Computed values

Task: estimate the r²SCAN+U result for AlFeCa2O5 (Pnma).
Answer: conduction-band effective mass along c 26 m_e and electron effective mass along the a axis 38 m_e

Task: estimate the r2SCAN meta-GGA result for CsKB2H8 (R-3m).
Answer: in-plane electron effective mass m*ab 0.62 m_e and conduction-band effective mass along c 0.68 m_e

Q: What does r²SCAN+rVV10 give for C16H13BrN4O4S (P-1)?
A: The electron effective mass at 15° from the a axis is 6.8 m_e and the me* at 18° from the (010) plane normal is 32 m_e.

Q: What does r2SCAN meta-GGA give for Sr2MgGe2O7 (P-421m)?
A: The in-plane electron effective mass m*ab is 0.43 m_e and the conduction-band effective mass along c is 0.44 m_e.